Q: What does G0W0+BSE give for SrSeO4 in I41/amd?
A: The Eb (lowest direct exciton) is 1.964 eV and the index of refraction n at a wavelength of 589 nm accounting for electron-hole attraction is 1.658.

Task: estimate the G0W0+BSE result for Rb4HCl2Br in P2/m, #10 (+1% axial strain in the [100] direction) (remark: doubtful: the k-points may have missed a band edge, or a crossing of bands).
Answer: Eb (lowest direct exciton) 1.440 eV